Simulation summary

a free-standing (211) film of 5 cation layers cut from antipolar orthorhombic (Pbca) HfO2 (indexed on a 10.0 × 5.2 × 5.0 Å cell, at -3% biaxial strain, bare) was studied in r²SCAN+rVV10 (remark: not checked against measurements), where its σxx of the identically strained bulk (x ∥ 7.04 Å in-plane lattice vector, tensile > 0) equals -15.25 GPa, its tension-positive in-plane stress of the strain-matched bulk at right angles to the 7.04 Å cell edge equals -15.60 GPa, its absolute in-plane shear stress of the equally strained bulk along the 7.04 Å lattice vector equals 1.35 GPa, its surface stress σs parallel to the 7.04 Å side of the cell (+ tensile, − compressive) equals 5.03 N/m, its surface stress perpendicular to the 7.04 Å cell edge (tensile positive) equals 4.93 N/m and its magnitude of the surface shear stress along the 7.04 Å cell edge equals 0.43 N/m.

Within RPBE, Co/Co(1 ML)/Cu(111) with the overlayer pseudomorphic, single adatom (remark: not checked against measurements; the added element's arrangement is assumed) is found to have an adatom migration barrier for hopping in the most favourable direction of 0.096 eV.

The removal of one surface atom as Mo(g) on bare Mo(110) following nitrogen adsorption, 4.8 × 10¹⁴ cm⁻² N added (periodic surface cell, 0.84 nm² in area) was studied in r²SCAN+rVV10 (remark: not checked against measurements; an upper bound), where its energy of removal at the most favourable site found, using surface ligands where any are needed equals 6.58 eV.

Within r²SCAN+rVV10, the reaction Hf(NEtMe)4 → C12H31HfN4* + H* (by C-H scission; Hf(NEtMe)4 = tetrakis(ethylmethylamido)hafnium) at a full inhibitor layer of butanal (bound by butanal → C4H7O* + ½ H2; 3.8 per nm²) on bare Ru(0001) surface (1.57 nm² of surface per supercell) (remark: not checked against measurements; the inhibitors move aside, over an unknown barrier) is found to have a ΔE, separated reactants → adsorbed products of 0.13 eV.

butanal adsorbed on α-cristobalite SiO2(101) with 4.9 single silanols per nm² (coverage 0.61 per nm², intact) was studied in r²SCAN+rVV10 (remark: this method missed its lab check; at best metastable, as a reacted form is lower in r2SCAN+rVV10), where its adsorption energy (negative if bound) equals -0.87 eV.

Ag on Ga's site in wurtzite GaN in P63mc (charge -2, no free-carrier scattering, 1e20 defects/cm³, averaged over directions) was studied in HSE06 (partly with r²SCAN force constants) + T-matrix and Boltzmann transport (remark: the same calculation in r2SCAN missed its lab check on dopants that give free carriers; the defect's scattering is probably a little low), where its phonon thermal conductivity kph at room temperature for a Casimir length of 20 nm equals 15.6 W/(m·K), its phonon thermal conductivity kph at room temperature for a Casimir length of 100 nm equals 31.9 W/(m·K) and its phonon thermal conductivity kph at room temperature for a Casimir length of 1000 nm equals 53.5 W/(m·K).

the isolated neutral V–Ni diatomic system (lowest electronic state identified) was studied in scalar-relativistic r²SCAN, where its E_HOMO at R = 1.1 Å equals -3.30 eV, its E_HOMO at R = 1.2 Å equals -3.57 eV, its E_HOMO at R = 1.3 Å equals -3.63 eV, its E_HOMO at R = 1.4 Å equals -3.65 eV, its E_HOMO at R = 1.5 Å equals -3.60 eV and its E_HOMO at R = 1.6 Å equals -3.53 eV.

the PBr + Br⁺ + 2e⁻ channel in the electron ionization of gas-phase PBr2 was studied in ωB97M-V//ωB97X-D3(BJ) (remark: not checked against measurements), where its thermochemical threshold Eth(0 K) equals 14.37 eV.

Within r2SCAN, a Ga atom (bonded to 4 O; 3.58 Å from the defect) at an O vacancy (charge 0; the missing O was bonded to 1 In, 1 Ga and 1 Zn; nearest metals Ga at 1.6 Å, In at 2.4 Å, Zn at 2.5 Å, Zn at 2.8 Å and In at 3.0 Å) in InGaZnO4 quenched into the amorphous state at 270 K ps⁻¹ (remark: not checked against measurements; a learned potential made the glass; it may ionize in a larger cell; with the core hole its sign may differ) is found to have a Ga 1s binding energy shift without final-state effects, relative to the Ga average in the defect-free film of 0.17 eV and a Ga 1s BE shift (initial state only, same atom, defective minus pristine) of 0.08 eV.

Within DD-PBE0 on HSE06 geometries, a substitutional Pd dopant in Si-I (charge state -1, total spin 1/2, approximate point group C1) (remark: not the lowest state that a search found; the ground state is unsure) is found to have an integrated spin density summed over all Pd sites of 0.20 electrons and an integrated spin density summed over all Si sites of 0.80 electrons.

Within r²SCAN+rVV10, a surface O atom (bonded to H and 2 Al, and to Zr of the adsorbate; donating an H bond to O; 0.1 Å above the adsorbate-free surface's top heavy atom; one of 2 alike) beside the adsorbed product of the step O-H* + Zr(NMe2)4 → O-Zr(NMe2)3* + HNMe2 on hydroxyl-terminated α-Al2O3(0001) at a bridging OH coverage of 15.3 nm⁻² (surface coverage 0.73 nm⁻²) (remark: the product may have lower forms) is found to have a bond distance R(O–H) of 0.97 Å, a smallest bond length d(O–Al) of 1.85 Å, a distance from O to its farthest bonded Al neighbor of 2.06 Å, a surface–adsorbate O–Zr bond length of 2.44 Å and a donated H-bond length (H···O) of 1.93 Å.

Within ωB97X-D3(BJ), gaseous i-C3F7CN⁺ (doublet, much stretched, cation of: heptafluoroisobutyronitrile) (remark: DFT may falsely share the charge between the ion's pieces) is found to have a distance between the closest pair of carbon and fluorine atoms of 1.266 Å, a shortest C-C distance of 1.416 Å and a distance between the closest pair of carbon and nitrogen atoms of 1.156 Å.

Ge2 Os1 in C2/m, No. 12 (r2SCAN-optimized geometry with lattice parameters b < c < a) was studied in r2SCAN (remark: its Fermi surface is small, so slight doping could change this greatly; it has a gap, or nearly one, in some functional, so may be no metal), where its average Fermi velocity equals 2.25 ×10⁵ m/s.

Within HISS, a Ti-on-Si substitution complexed with a C vacancy in 4H-SiC (C_h–Si_k site pair, total magnetization 0 μ_B (q = 0) and 1 μ_B (q = -1)) (remark: the spin is unsure; a lower electronic state was found; from an extrapolated curve; such barriers missed their lab check, and real ones can be far lower) is found to have a height of the crossing point above the initial-state minimum in the configuration coordinate diagram, electron capture at q = 0 of 0.56 eV.

A vanadium-on-Si substitution in beta-Si3N4 was studied in HSE06 (remark: this method missed its lab check on levels), where its no-phonon line energy for electron trapping by the defect in charge state 0 equals 3.07 eV, its relaxation energy for electron capture in charge state 0 equals 0.84 eV, its ⟨ħω⟩ (e⁻ capture, initial q = 0) equals 114 meV, its lower bound on the electron–phonon coupling strength (Huang–Rhys S) for electron capture at defect charge 0 equals 7.3, its classical barrier for electron capture by multiphonon emission at a center of charge 0 equals 1.49 eV and its peak emission energy Eem for electron capture at charge 0 (if radiative) equals 2.23 eV.

Within transition-state theory on HSE06-D3(BJ)//r²SCAN+rVV10, the reaction MoO2Cl* + H2 → (MoO2Cl·H2)* (with its H-H bond parted) on hydroxylated monoclinic ZrO2(-111), with 4.5 bridging OH per nm², carrying the product of O-H* + MoO2Cl2 → O-MoO2Cl* + HCl (surface cell area 1.33 nm², p = 10 Pa) (remark: not checked against measurements; the precursor's own reaction is doubtful; with estimated vibrations) is found to have a log10 of the rate constant from the adsorbed state in s⁻¹ at 250 °C of -5.2.

Within RPBE//rev-vdW-DF2, the reaction SiN(CH3)2* → N(CH3)2* + Si* on Si-terminated TiSi(210) (axes b < c < a) (remark: not checked against measurements) is found to have a reaction energy with each species adsorbed separately of 0.30 eV.

Mg/O co-substituted zinc-blende GaN with cation-site Mg and anion-site O fractions of 4.17% and 4.17% respectively (zero stress, one Ga46Mg2N46O2 special quasirandom structure (SQS)) was studied in r²SCAN+rVV10 (remark: not checked against measurements), where its energy difference from the wurtzite phase, E − E_wurtzite equals 16.5 meV per formula unit.

A Si atom (bonded to 3 O at 1.61 to 1.63 Å and 1 N at 1.67 Å; 2.2 Å into the amorphous SiO2 from the Si/SiO2 interface at the channel's upper face) in a stack of dielectric stack of HfO2 on nitrided SiO2 on the (001) surface of silicon was studied in PBEsol ΔSCF on HSE06 geometries (remark: atoms' shifts narrowly missed their lab check; one small model of the interface; the frozen core made Si's shifts 12% too large in test molecules; includes this model's interface dipole), where its Si 2p CLS vs. mean BE inside the Si equals 2.29 eV, its initial-state contribution to the Si 2p core-level shift relative to the mean line inside the Si equals 0.55 eV and its ΔBE(Si 2p) from final-state screening (vs. silicon interior average) equals 1.74 eV.

Within scalar-relativistic PBE0, the isolated neutral Cr–Ge diatomic system (lowest potential curve found, separated-atom asymptote set to zero) (remark: not checked against measurements) is found to have an energy relative to the separated atoms at R = 1.2 Å of 40.46 eV, an energy relative to the separated atoms at R = 1.3 Å of 25.35 eV, an energy relative to the separated atoms at R = 1.4 Å of 15.84 eV, an energy relative to the separated atoms at R = 1.5 Å of 9.740 eV, an energy relative to the separated atoms at R = 1.6 Å of 5.768 eV and an energy relative to the separated atoms at R = 1.8 Å of 1.477 eV.

Within HSE06, the Σ35 (513)[11-2] symmetric tilt grain boundary in diamond-cubic Ge (remark: not checked against measurements) is found to have a σGB (grain boundary energy) of 0.377 J m⁻².

Within r2SCAN, interstitial Mg in low-density vitreous SiO2 (charge q = +2, average of all cells) (remark: not checked against measurements; the glass is a bond-switching model) is found to have a migration barrier over 10 Å from the lowest-energy site of 1.21 eV.

stepped Ir(211) with one Ir atom at a depth of 2.2 Å replaced by C (C displaced from the lattice site after relaxation) was studied in RPBE on rescaled rev-vdW-DF2 geometries (remark: the same calculation in rev-vdW-DF2 missed its lab check on pure metals), where its ΔE_sub for C replacing Ir, with μ(C) = E(CH4, gas) − 2 E(H2, gas) and μ(Ir) = E(solid Ir) per atom equals 2.13 eV and its energy of the impurity at this site relative to the same kind of site 4.6 Å deep (negative means more stable here) equals -2.19 eV.

Within r²SCAN+rVV10, lone K atom on a substrate-free pristine 1H-WS2 single layer (adsorbed state, 81-atom supercell of the sheet) (remark: the spin state depends on the k-mesh) is found to have a HOMO energy relative to the vacuum level on the atom's side of -2.94 eV and an E_LUMO − E_vac (atom side) of -2.88 eV.

Within RPBE ΔSCF on r²SCAN+rVV10 geometries, a C atom (bonded to H, C and N, and to Ru of the surface; one of 2 alike) of intact adsorbed pyrrole on pristine RuAl (110) facet (surface coverage 1.00 nm⁻²) (remark: not checked against measurements) is found to have a core-level C 1s binding-energy shift (relative to C bonded to H, N and C in gaseous pyrrole, after adding the adsorbate-free surface's work function) of -1.16 eV.

Within ωB97X-D3(BJ), gaseous SnH2(tBu)⁻ (singlet, anion of: (tert-butyl)dihydridotin) is found to have a Hirshfeld charge on Sn of -0.22 e, a Hirshfeld charge per terminal H on the central Sn atom of -0.18 e and a Hirshfeld charge of the tBu ligand of -0.41 e.

interstitial N at the coincidence interface of NiAl(110) with Ta-terminated WC-type TaN(0001) (one solute atom per 1.51 nm², matched at 13:20 surface cells, rotated by 16.1°, TaN strained by 1.5% and -0.6%) was studied in r2SCAN (remark: this method missed its lab check; an idealized interface, with no sites tried inside the TaN; the host has moments that may be an artifact; the conductor would break within itself first), where its Rice-Wang change in work of separation per solute atom, solute on the NiAl fracture surface (negative if embrittling) equals 1.02 eV and its change in work of separation per unit area, solute on the NiAl fracture surface equals 0.11 J m⁻².

Within LAK on r²SCAN geometries, an In atom (neighbours O at 2.06, 2.09 and 2.09 Å; nearest metal Zn at 3.05 Å; 1.82 Å from the defect) with the most spin in its sphere at an O vacancy (charge +1; the missing O was bonded to 1 In, 1 Ga and 2 Zn; nearest metals In at 1.8 Å, Zn at 2.4 Å, Zn at 2.4 Å, Ga at 2.7 Å and Zn at 3.4 Å) in non-crystalline In–Ga–Zn oxide with [In]:[Ga]:[Zn] = 1:1:2 (remark: not checked against measurements; a learned potential made the glass; the isotropic part lacks core polarization; this form is never the stable one in HSE06) is found to have a ¹¹⁵In isotropic hyperfine coupling constant of 4709 MHz, a smallest-magnitude eigenvalue of the In-115 hyperfine matrix of 4596 MHz, an A_mid(¹¹⁵In) (hyperfine principal value of intermediate magnitude) of 4598 MHz and a strongest principal hyperfine coupling to the indium-115 nucleus of 4934 MHz.